Simulation summary

HSE run on 4H-SiC in P63mc, vacancy of C next to interstitial H, on the hexagonal site of C, net spin 1 μB at charge +2 and 0 μB at charge +1, in a metastable form at charge +1 (remark: one charge is never the lowest (negative U); such barriers missed their lab check, and real ones can be far lower) finished: hole capture barrier from Marcus theory (initial charge state +1) = 0.01 eV
HSE06 ΔSCF on r2SCAN+rVV10 geometries run on hydroxylated (0001) surface of α-Al2O3 with OH coverages of 5.1 nm⁻² (terminal) and 5.1 nm⁻² (bridging), C atom (in C3H9Si; bonded to 3 H and Si; one of 3 alike) of the adsorbed product of the step O-H* + SiMe3(NMe2) → O-SiMe3* + HNMe2, adsorption density 0.73 nm⁻² (remark: its lab check passed, but had no case like this; the product may have lower forms) finished: C 1s core-level binding energy (CLBE, from the surface's pre-adsorption vacuum level, aligned to one measured peak) = 289.31 eV